HSE06 ΔSCF run on SiO2 on Si(001) (model 4), Si atom (bonded to 4 O at 1.59 to 1.81 Å; 2.5 Å from the defect's centre; 3.0 Å into the amorphous SiO2 from the interface) at a Si dangling bond (backed by three O) (charge +1; 3.4 Å into the amorphous SiO2 from the interface) in a stack (remark: atoms' shifts narrowly missed their lab check; one small model of the interface; the frozen core made Si's shifts 12% too large in test molecules) finished: core-level Si 2p binding-energy shift (relative to the same atom without the defect) = 1.97 eV